{"compound": "gaseous GaH2", "system": "name: gallium dihydride", "method": "binary-encounter-Bethe (BEB) theory on G0W0 levels//ωB97X-D3(BJ)", "remark": "not checked against measurements", "total electron-impact ionization cross section at 8 eV [Å²]": 0.00174, "total electron-impact ionization cross section at 10 eV [Å²]": 0.311, "total electron-impact ionization cross section at 12 eV [Å²]": 0.675, "total electron-impact ionization cross section at 15 eV [Å²]": 1.37, "total electron-impact ionization cross section at 20 eV [Å²]": 2.46, "total electron-impact ionization cross section at 30 eV [Å²]": 3.68}
{"compound": "gaseous Nb(NEt2)2", "system": "name: bis(diethylamido)niobium", "method": "binary-encounter-Bethe (BEB) theory on G0W0 levels//ωB97X-D3(BJ)", "remark": "not checked against measurements", "total electron-impact ionization cross section at 8 eV [Å²]": 1.15, "total electron-impact ionization cross section at 10 eV [Å²]": 2.86, "total electron-impact ionization cross section at 12 eV [Å²]": 4.66, "total electron-impact ionization cross section at 15 eV [Å²]": 8.65, "total electron-impact ionization cross section at 20 eV [Å²]": 16.5, "total electron-impact ionization cross section at 30 eV [Å²]": 27.3}
{"compound": "gaseous MoCp2Cl", "system": "name: chlorobis(cyclopentadienyl)molybdenum", "method": "binary-encounter-Bethe (BEB) theory on G0W0 levels//ωB97X-D3(BJ)", "remark": "not checked against measurements", "total electron-impact ionization cross section at 8 eV [Å²]": 0.680, "total electron-impact ionization cross section at 10 eV [Å²]": 1.86, "total electron-impact ionization cross section at 12 eV [Å²]": 4.32, "total electron-impact ionization cross section at 15 eV [Å²]": 8.62, "total electron-impact ionization cross section at 20 eV [Å²]": 16.0, "total electron-impact ionization cross section at 30 eV [Å²]": 26.2}
{"compound": "gaseous La(NH2)(NMe2)2", "system": "name: amidobis(dimethylamido)lanthanum", "method": "binary-encounter-Bethe (BEB) theory on G0W0 levels//ωB97X-D3(BJ)", "remark": "not checked against measurements", "total electron-impact ionization cross section at 8 eV [Å²]": 0.178, "total electron-impact ionization cross section at 10 eV [Å²]": 1.40, "total electron-impact ionization cross section at 12 eV [Å²]": 3.13, "total electron-impact ionization cross section at 15 eV [Å²]": 6.12, "total electron-impact ionization cross section at 20 eV [Å²]": 12.1, "total electron-impact ionization cross section at 30 eV [Å²]": 20.1}
{"compound": "gaseous MoCp(allyl)(CO)", "system": "name: (allyl)(carbonyl)(cyclopentadienyl)molybdenum", "method": "binary-encounter-Bethe (BEB) theory on G0W0 levels//ωB97X-D3(BJ)", "remark": "not checked against measurements; a ground state's spin is unsure", "total electron-impact ionization cross section at 8 eV [Å²]": 0.456, "total electron-impact ionization cross section at 10 eV [Å²]": 1.76, "total electron-impact ionization cross section at 12 eV [Å²]": 3.71, "total electron-impact ionization cross section at 15 eV [Å²]": 7.07, "total electron-impact ionization cross section at 20 eV [Å²]": 13.5, "total electron-impact ionization cross section at 30 eV [Å²]": 22.5}
{"compound": "gaseous GaMe(NEt2)", "system": "name: (diethylamido)(methyl)gallium", "method": "binary-encounter-Bethe (BEB) theory on G0W0 levels//ωB97X-D3(BJ)", "remark": "not checked against measurements", "total electron-impact ionization cross section at 8 eV [Å²]": 0.114, "total electron-impact ionization cross section at 10 eV [Å²]": 0.753, "total electron-impact ionization cross section at 12 eV [Å²]": 1.52, "total electron-impact ionization cross section at 15 eV [Å²]": 3.68, "total electron-impact ionization cross section at 20 eV [Å²]": 8.40, "total electron-impact ionization cross section at 30 eV [Å²]": 15.0}
{"compound": "gaseous W(CO)4(PH3)", "system": "name: tetracarbonyl(phosphine)tungsten", "method": "binary-encounter-Bethe (BEB) theory on G0W0 levels//ωB97X-D3(BJ)", "remark": "not checked against measurements", "total electron-impact ionization cross section at 8 eV [Å²]": 0.175, "total electron-impact ionization cross section at 10 eV [Å²]": 1.43, "total electron-impact ionization cross section at 12 eV [Å²]": 2.60, "total electron-impact ionization cross section at 15 eV [Å²]": 4.48, "total electron-impact ionization cross section at 20 eV [Å²]": 9.38, "total electron-impact ionization cross section at 30 eV [Å²]": 16.5}
{"compound": "gaseous YEt2(OH)", "system": "name: diethyl(hydroxo)yttrium", "method": "binary-encounter-Bethe (BEB) theory on G0W0 levels//ωB97X-D3(BJ)", "remark": "not checked against measurements", "total electron-impact ionization cross section at 8 eV [Å²]": 0.0321, "total electron-impact ionization cross section at 10 eV [Å²]": 0.915, "total electron-impact ionization cross section at 12 eV [Å²]": 1.94, "total electron-impact ionization cross section at 15 eV [Å²]": 4.29, "total electron-impact ionization cross section at 20 eV [Å²]": 8.73, "total electron-impact ionization cross section at 30 eV [Å²]": 14.7}
{"compound": "gaseous Ta(NtBu)Cl", "system": "name: (tert-butylimido)chlorotantalum", "method": "binary-encounter-Bethe (BEB) theory on G0W0 levels//ωB97X-D3(BJ)", "remark": "not checked against measurements; spin-contaminated", "total electron-impact ionization cross section at 8 eV [Å²]": 0.223, "total electron-impact ionization cross section at 10 eV [Å²]": 0.931, "total electron-impact ionization cross section at 12 eV [Å²]": 1.99, "total electron-impact ionization cross section at 15 eV [Å²]": 4.84, "total electron-impact ionization cross section at 20 eV [Å²]": 10.2, "total electron-impact ionization cross section at 30 eV [Å²]": 17.2}
{"compound": "gaseous LuI2", "system": "name: lutetium diiodide", "method": "binary-encounter-Bethe (BEB) theory on G0W0 levels//ωB97X-D3(BJ)", "remark": "not checked against measurements", "total electron-impact ionization cross section at 8 eV [Å²]": 0.109, "total electron-impact ionization cross section at 10 eV [Å²]": 0.420, "total electron-impact ionization cross section at 12 eV [Å²]": 2.54, "total electron-impact ionization cross section at 15 eV [Å²]": 5.74, "total electron-impact ionization cross section at 20 eV [Å²]": 9.52, "total electron-impact ionization cross section at 30 eV [Å²]": 13.7}
{"compound": "gaseous Cr(CO)4(PH3)", "system": "name: tetracarbonyl(phosphine)chromium", "method": "binary-encounter-Bethe (BEB) theory on G0W0 levels//ωB97X-D3(BJ)", "remark": "not checked against measurements", "total electron-impact ionization cross section at 8 eV [Å²]": 0.154, "total electron-impact ionization cross section at 10 eV [Å²]": 0.858, "total electron-impact ionization cross section at 12 eV [Å²]": 1.54, "total electron-impact ionization cross section at 15 eV [Å²]": 2.88, "total electron-impact ionization cross section at 20 eV [Å²]": 7.06, "total electron-impact ionization cross section at 30 eV [Å²]": 13.7}
{"compound": "gaseous BiMe2", "system": "name: dimethylbismuth", "method": "binary-encounter-Bethe (BEB) theory on G0W0 levels//ωB97X-D3(BJ)", "remark": "not checked against measurements", "total electron-impact ionization cross section at 8 eV [Å²]": 0.115, "total electron-impact ionization cross section at 10 eV [Å²]": 0.729, "total electron-impact ionization cross section at 12 eV [Å²]": 1.80, "total electron-impact ionization cross section at 15 eV [Å²]": 3.42, "total electron-impact ionization cross section at 20 eV [Å²]": 6.28, "total electron-impact ionization cross section at 30 eV [Å²]": 9.86}